First-principles data

| Crystal | Space group | Case | Theory | Volume per atom [Å³ per atom] |
|---|---|---|---|---|
| NbTa3HfC5 | I4mm, No. 107 | -0.75% (100) biaxial strain | PBEsol | 11.1 |